formula, case, method, remark, result
a-SiO2 surface with OH coverage of 4.1 nm⁻², "etch step (*O)2SiF2 + NH3(g) → (*O)SiF2(NH2) + *OH (NH3 breaking the Si-O back bond; once the site has reacted with 1 HF), at the Si that starts bonded to F at 1.57, F at 1.58, O at 1.59 and O at 1.61 Å, whose 1.59 Å bond breaks, 1.45 nm² cell", HSE06-D3(BJ)//r2SCAN+rVV10 with a CCSD(T) cluster correction, "r2SCAN+rVV10 missed its lab check on barriers; a higher saddle may lie on the way; one patch of a glass that a learned potential made; one site of one small amorphous model; other bonds change too; the saddle covers only part of the step; the surface is metastable, as it has a lower form", barrier height ΔE‡ above the adsorbed pre-reaction complex 1.59 eV; ΔETS vs. isolated reactants 0.81 eV; ΔE‡_rev 0.71 eV
"Si(001)-(2×1):H surface, apart from the reacting sites", "reaction SiH3CH3(g) → SiH2CH3* + H* (dissociative adsorption) at neighbouring atoms of two dimers in one row (bare Si and bare Si), 2.36 nm² cell", r2SCAN+rVV10, this method missed its lab check on barriers, "ΔE‡ (from the adsorbed state) 0.10 eV; energy of the transition state above the separated reactants -0.20 eV; backward reaction barrier 2.29 eV; energetic span δE, max(Ej − Ei) with state j after state i 0.10 eV"